Simulation summary

With rev-vdW-DF2, we obtain for a nanosheet of trigonal TiSn$_2$S$_6$ in P-31m (number of layers: 1) an ionization energy of 6.86 eV. Calculations on a (100)-oriented triclinic CsTiSeS$_2$ surface in P-1 (t$_{film}$ = 5.4 Å) with r²SCAN yield an ionization energy of 5.04 eV. With HSE, we obtain for a (110)-oriented monoclinic Li$_2$CaI$_4$ surface in C2/m (t$_{film}$ = 13.0 Å) an ionization energy of 7.17 eV. Experiment gives AlAs (F-43m) an ionisation energy of 6 eV. With PBE0@PBE, we obtain for a (110)-oriented B3 AlAs surface (t$_{film}$ = 12.1 Å) an ionization energy of 6.10 eV. With HSE12s, we obtain for a (010)-oriented double perovskite La$_2$NiPtO$_6$ surface (t$_{film}$ = 11.3 Å) an ionization energy of 6.47 eV. With DFT-LDA, we obtain for a nanosheet of monoclinic ordered In$_{0.5}$Ga$_{0.5}$S$_{0.75}$Se$_{0.25}$ in Cm (number of layers: 1) (remark: doubtful) an ionization energy of 6.42 eV. Calculations on a sheet of orthorhombic SiAs2 in Pbam (2 layers) with PBEsol+D3 yield an ionization energy of 5.17 eV. Calculations on a (100)-oriented orthorhombic GaAlNAs surface in Pmn2$_1$ (t$_{film}$ = 3.5 Å) with HISS yield an ionization energy of 6.28 eV.